ZnCd3S3Se [Cm], (010) slab, d_slab = 4.1 Å by HISS → theoretical minimum direct band gap 3.814 eV
Sc4N2Se3 [C2/m], (010) slab, d_slab = 3.7 Å by HSE06 → theoretical minimum direct band gap 3.562 eV